Simulation summary

brannerite-type ZnV₂O₆, element: O, face: (1 1 1) | r2SCAN+U | surface V_O formation energy 2.53 eV
BaSrTa₂O₆ (Fm3̄m, No. 225) | r2SCAN | bulk modulus B 198 GPa
SrCu₄Si(110) surface (Cmmm, No. 65) | r2SCAN (remark: on the SrCu side of (110), N next to Sr, H to Cu and Sr) | r2SCAN E_act for NH₃_ads dissociation 0.64 eV | NH₃ dissociation TS energy (r2SCAN) -0.025 eV
CoNbO₄ (C2/m, No. 12) | r2SCAN | G 81 GPa | Young modulus 212 GPa